DFT results

| formula | case | functional | remark | (+2/+1) charge transition level above the VBM of 4H-SiC [eV] | +2/+1 transition level below the CBM of 4H-SiC [eV] | ε(+2/+1) − E_VBM, a-SiO2 [eV] | E_CBM(a-SiO2) − ε(+2/+1) [eV] |
|---|---|---|---|---|---|---|---|
| O_i near SiO2 on polar-face 4H-SiC (model 3) | 5.6 Å into the 4H-SiC from interface 1, the Si face, (0001), of 4H-SiC against SiO2, bonded to 1 C + 2 Si at charge +2, bonded to 4 Si at charge -2 | HSE06 | one site in one model; one charge is only metastable; its depth differs with its charge; this method missed its lab check | -0.25 | 3.38 | 2.19 | 5.28 |